gas-phase bond fission of TeO(OH)2 yielding Te(OH)2 + O by CCSD(T)//ωB97X-D3(BJ) (remark: not checked against measurements) -> bond dissociation energy D_0 4.22 eV
gas-phase dissociation AlMe3(PMe3) → AlMe3 + PMe3 by r²SCAN-D4//ωB97X-D3(BJ) (remark: not checked against measurements) -> bond dissociation energy D_0 0.97 eV
the gas-phase dissociation NbO(OH)2 → NbO(OH) + OH by ωB97M-V//ωB97X-D3(BJ) (remark: not checked against measurements) -> bond dissociation energy D_0 5.33 eV
gas-phase dissociation Mo(CO)5(CNMe) → Mo(CO)4(CNMe) + CO, CNMe: methyl isocyanide by ωB97M-V//ωB97X-D3(BJ) (remark: not checked against measurements) -> bond dissociation energy D_0 1.57 eV
gas-phase dissociation Ru(C4H6)(CO)2 → Ru(CO)2 + 1,3-C4H6, ligand: butadiene by B2GP-PLYP-D3(BJ)//ωB97X-D3(BJ) (remark: not checked against measurements) -> bond dissociation energy D_0 2.79 eV
AlCl(OH2) → AlCl + H2O (gas phase) by r²SCAN-D4//ωB97X-D3(BJ) (remark: not checked against measurements) -> bond dissociation energy D_0 0.34 eV
the gas-phase dissociation NiCl2(NMe3) → NiCl(NMe3) + Cl by ωB97M-V//ωB97X-D3(BJ) (remark: not checked against measurements; an electronic state is unsure) -> bond dissociation energy D_0 3.37 eV
the gas-phase dissociation Y(MeCp)2 → Y(MeCp) + MeCp by PBE0-D3(BJ)//ωB97X-D3(BJ) (remark: not checked against measurements; a ground state's spin is unsure) -> bond dissociation energy D_0 4.18 eV
gas-phase dissociation SiCpMe → SiMe + Cp by B2GP-PLYP-D3(BJ)//ωB97X-D3(BJ) (remark: not checked against measurements) -> bond dissociation energy D_0 3.06 eV
HOCO → CO + OH (gas phase), parent molecule: hydroxyformyl radical by PBE0-D3(BJ)//ωB97X-D3(BJ) (remark: not checked against measurements) -> bond dissociation energy D_0 1.39 eV
gas-phase dissociation SiMe3(Me-amd) → SiMe2(Me-amd) + CH3, Me-amd: N,N'-dimethylacetamidinato by r²SCAN-D4//ωB97X-D3(BJ) (remark: not checked against measurements) -> bond dissociation energy D_0 3.28 eV
the gas-phase dissociation AlH(NMe2) → Al(NMe2) + H by PBE0-D3(BJ)//ωB97X-D3(BJ) (remark: not checked against measurements) -> bond dissociation energy D_0 1.80 eV
gas-phase dissociation InMe2(O2CH) → InMe2 + O2CH by B2GP-PLYP-D3(BJ)//ωB97X-D3(BJ) (remark: not checked against measurements) -> bond dissociation energy D_0 4.82 eV
gas-phase dissociation Ru(allyl)I(CO) → Ru(allyl)I + CO by PBE0-D3(BJ)//ωB97X-D3(BJ) (remark: not checked against measurements) -> bond dissociation energy D_0 2.14 eV
gas-phase bond fission of GeH2(PH3) yielding GeH(PH3) + H by PBE0-D3(BJ)//ωB97X-D3(BJ) (remark: not checked against measurements) -> bond dissociation energy D_0 2.81 eV
the gas-phase dissociation GaI2 → GaI + I by r²SCAN-D4//ωB97X-D3(BJ) (remark: not checked against measurements) -> bond dissociation energy D_0 1.28 eV